Crystal & Symmetry & Case & Functional & Result & experiment \\
\hline
CaHI & - & sheet, on the lattice of CaHBr & PBE0@PBE & E$_{vac}$ − E$_{VBM}$ 7.00 eV & - \\
FeCoNi & P3m1 & -1.5% uniaxial strain along [0001] & DFT-PBEsol & mean transverse strain ε$_{trans}$ 0.388 % & - \\
tetragonal BaSrTi$_{2}$O$_{6}$ & P4/mmm, #123 & (100)-plane biaxial strain: +1.5% & PET-OMat-S (machine-learned potential) & strain energy 5.404 meV/atom; average in-plane stress (tensile positive) 4.416 GPa & - \\
Cu3Ga & Pm-3m & - & DFT-PBEsol & mass density 8.971 g/cc; average nearest-neighbor distance 2.573 angstrom; cell parameter a 3.639 angstrom; mean distance between the copper site and the 12 closest atoms 2.573 angstrom & - \\
orthorhombic Ba$_{2}$SrZr$_{3}$O$_{9}$ & Cmmm, #65 & - & DFT-PBEsol & calculated direct band gap 3.391 eV & - \\
spinel CdGa$_{2}$O$_{4}$ & - & - & DFT-PBE & bulk modulus 154 GPa & - \\
monoclinic GeSiN$_{2}$O & Cc, #9 & under biaxial strain of +1.5% in the (001) plane, other dimensions fixed & DFT-PBEsol & strain energy 4.535 meV/atom; average in-plane stress (tensile positive) 3.906 GPa & - \\
orthorhombic CdHg$_{2}$Zn$_{2}$Te$_{5}$ & Imm2, #44 & - & PET-OMAD-S+D3(BJ) (machine-learned potential) & bulk modulus 49 GPa & - \\
GeSi3C4 & Pmm2 & - & LAK & average DOS within approximately ±0.2 eV of the Fermi level 0.150 states/eV per atom & - \\
hawleyite (CdS) & - & +3% strain applied along the [001] axis & GW (G0W0 from PBE) & calculated band gap 1.86 eV & unstrained CdS (zincblende, F-43m): band gap 2.46 eV (298 K) \\
ZrNb2IrSi4 & Pm & - & DFT-PBEsol & mean atomic volume 15.2 Å3/atom & - \\
AlB5N6 & R32 & - & GFN1-xTB (tight binding) & mean atomic volume 10.2 Å3/atom & - \\